Simulation summary

At the HSE06-D3//r²SCAN+rVV10 level, SiH2Cl2/Si(100)-(2×1) with OH and H on opposite ends of each dimer and every OH on the same side of the row (molecular adsorption, coverage 0.85 nm⁻²) (remark: not checked against measurements) shows a binding energy to the surface (negative if bound) of -0.56 eV.